Simulation summary

Task: estimate the r²SCAN+rVV10 result for RuAl(110) on Al-ended LiAlO2(101) (γ-LiAlO2 structure) (remark: this method failed a lab check: a work of adhesion's change between two substrates).
Answer: work of separation W_sep 1.75 J/m², work of adhesion (lesser of the work of separation and twice the metal surface energy) 1.75 J/m² and θc 111 degrees

Task: estimate the HSE06+SOC result for the junction between GaAs and In0.25Al0.125Ga0.625As, strained to GaAs (001).
Answer: CBO (In0.25Al0.125Ga0.625As relative to GaAs) -0.109 eV, VBO (GaAs relative to In0.25Al0.125Ga0.625As) -0.0397 eV, calculated band gap of GaAs 1.30 eV and calculated band gap of In0.25Al0.125Ga0.625As 1.16 eV

Task: estimate the r2SCAN result for the (01-11) surface of CdZn4S5 [P3m1] (remark: may be polar).
Answer: surface energy σ 0.56 J/m²

Task: estimate the HSE06 with r²SCAN's spin-orbit shift result for PtSeS on Mo0.25W0.75S2.
Answer: calculated band gap of Mo0.25W0.75S2 2.05 eV and calculated band gap of PtSeS 2.11 eV